Simulation summary

at 10600 nm, r2SCAN carried to HSE06's gap by Miller's rule run on RhZrAs (No. 216), wavelength: 10600 finished: highest phase-matchable effective SHG coefficient at 10600 nm = 0.00 pm/V, nonlinear optical figure of merit d²/n³ for phase matching at 10600 nm = 0.00 pm²/V², powder SHG coefficient at 10600 nm = 66.02 pm/V, d_max at 10600 nm for E(2ω) ∥ E(ω) = 90.20 pm/V